Simulation summary

rSCAN gives trigonal VBaNaF₆ [P312] (biaxially strained by -1% in the (0001) plane) a max. atomic spin moment ms of 1.820 μ_B.

GGA-PBEsol gives hexagonal PbFe [P6/mmm] (parallel spins) a density of states within about 0.2 eV of the Fermi energy of 0.785 states/eV per atom, a spin polarization P close to the Fermi level of -22.60 % and a max. atomic spin moment ms of 2.267 μ_B.

HSE12 gives orthorhombic Ni₅Pt₇ [Pmm2] (biaxially strained by +2% in the (010) plane) a density of states within about 0.4 eV of the Fermi energy of 0.310 states/eV per atom, a spin polarization P close to the Fermi level of -9.54 % and a max. atomic spin moment ms of 1.449 μ_B.

r²SCAN gives Mn2Zn2N [P4/mmm] (remark: doubtful: it relaxed to a cell whose proportions differ from the given one's by over 8%) a density of states within about 0.2 eV of the Fermi energy of 0.499 states/eV per atom, a spin polarization P close to the Fermi level of -66.67 % and a max. atomic spin moment ms of 3.888 μ_B.